DFT results

| crystal | space group | case | theory | ionization energy [eV] |
|---|---|---|---|---|
| Gd2S3-type Sc2O3 | Pnma | (100) surface, 11.2 Å film | r²SCAN | 6.9 |
| TiRbSe2 | - | thin (001)-oriented layer, approximately 8 Å thick, indexed in the ordered unit cell, with Te on the outermost Se sites | HSE | 5.2 |
| scheelite SrWO4 | I41/a | (101) surface, 9.8 Å film | HSE | 6.9 |
| Ag2K2GeSe4 | Fddd | (010) slab, 10.2 Å slab | HSE | 5.7 |